crystal & system & method & remark & rise in potential energy 1.2 fs into the simulation [eV] & rise in potential energy 7.1 fs into the simulation [eV] & rise in potential energy 13 fs into the simulation [eV] & rise in potential energy 18.9 fs into the simulation [eV] & rise in potential energy 25 fs into the simulation [eV] & rise in potential energy 32.8 fs into the simulation [eV] \\
\hline
hydroxylated monoclinic HfO2(-111), with 2.3 terminal OH and 2.3 bridging OH per nm², after 3.1 exchanges per nm² of OH for Cl & one impact of a neutral 25 eV Ar atom, incident along the normal, aimed at a point 0.1 Å from the highest Hf atom, on a line that passes 1.87 Å from O at the top and 0.10 Å from Hf 1.0 Å below the top, slab at 0 K, depths below the host's highest atom, negative above it & r2SCAN molecular dynamics & the total energy wasn't well conserved; one trajectory, not a mean & -0.02 & 0.02 & 0.28 & 1.11 & 4.34 & 19.95 \\